Computed values

* Hf2 In1 P1 (space group P6_3/mmc): hybrid DFT (HSE06) density of states within about 0.2 eV of the Fermi energy 0.217 states/eV per atom
* Fe1 S2 Se2 W1 (space group C2/m), with the lattice vectors of SnWS2Se2: DFT (LDA) density of states within about 0.2 eV of the Fermi energy 0.961 states/eV per atom, largest local spin magnetic moment μ_spin 2.712 Bohr magnetons
* La2 Ni1 O6 V1 (space group R-3): DFT-PBEsol (remark: not the ground state) density of states within about 0.2 eV of the Fermi energy 0.569 states/eV per atom, degree of spin polarisation around E_F 40.89 %, largest local spin magnetic moment μ_spin 1.354 Bohr magnetons
* Au4 Ni1 (space group I4/mmm), with the lattice vectors of Pd4Ni: hybrid DFT (HSE06) density of states within about 0.2 eV of the Fermi energy 0.296 states/eV per atom
* Ba3Ge2Si2 (space group Immm), +0.75% biaxial strain in the (001) plane: DFT-PBEsol density of states within about 0.2 eV of the Fermi energy 0.599 states/eV per atom, energy difference ΔE with respect to the unstrained lattice 0.744 meV per atom, ⟨σ_∥⟩ (tension positive) 0.616 GPa
* ZrPt6Al (space group P4/mmm): DFT-PBEsol density of states within about 0.2 eV of the Fermi energy 0.500 states/eV per atom, shear modulus (VRH average) 100.2 GPa, VRH-averaged elastic modulus E 265.1 GPa, stiffness matrix element C11 345.2 GPa, stiffness matrix element C12 199.7 GPa, stiffness matrix element C13 202.0 GPa
* Eu2 O2 Te1 (space group P-3m1): DFT-PBEsol density of states within about 0.2 eV of the Fermi energy 2.320 states/eV per atom, degree of spin polarisation around E_F 92.15 %, largest local spin magnetic moment μ_spin 6.216 Bohr magnetons
* Al4 La1 Pd5 (space group P4/mmm): rev-vdW-DF2 density of states within about 0.2 eV of the Fermi energy 0.350 states/eV per atom
* Ga2 P2 Yb1 (space group P-3m1): DFT (LDA) density of states within about 0.2 eV of the Fermi energy 0.266 states/eV per atom
* Al4 Co2 Pt1 (space group R-3m): DFT-PBEsol density of states within about 0.2 eV of the Fermi energy 0.386 states/eV per atom, shear modulus (VRH average) 96.30 GPa, VRH-averaged elastic modulus E 241.3 GPa, stiffness matrix element C11 306.5 GPa, stiffness matrix element C12 102.2 GPa, stiffness matrix element C13 93.09 GPa
* PbMn2S6 (space group P-31m): DFT (LDA) (remark: not the ground state) density of states within about 0.2 eV of the Fermi energy 0.650 states/eV per atom, degree of spin polarisation around E_F 31.19 %, largest local spin magnetic moment μ_spin 2.407 Bohr magnetons
* N1 Pt1 S1 Sc1 (space group P4/mmm): DFT (LDA) density of states within about 0.2 eV of the Fermi energy 0.227 states/eV per atom, ⟨v_F⟩ 10.11 10⁵ m/s
* In3 Pd4 Sb1 Sn2 (space group P3m1): DFT (r2SCAN) density of states within about 0.2 eV of the Fermi energy 0.328 states/eV per atom
* Hf2AuAl (space group I4/mmm): r2SCAN+SOC density of states within about 0.2 eV of the Fermi energy 0.802 states/eV per atom
* Ag1 P1 Pt5 (space group P4/mmm): LDA (VWN) density of states within about 0.2 eV of the Fermi energy 0.781 states/eV per atom
* A15 Ti3Ir (space group Pm-3n), +2.25% uniaxial strain along [110]: r2SCAN-L (remark: doubtful: the cells may differ in a second way, such as a distortion that only some of them made, so their differences needn't come from the stated change) density of states within about 0.2 eV of the Fermi energy 1.243 states/eV per atom